Simulation summary

1. ordered SrMgSi0.75Ge0.25 (space group Pm): revM06 (remark: doubtful: it includes the strain energy of another functional's geometry) SrMgSi–SrMgGe mixing energy (Pnma endmembers as reference) 0.087 meV per atom
2. MgMn3SeSTe2 (space group Pm), on the lattice of MgCd3SeSTe2: mBJ calculated energy gap 1.2 eV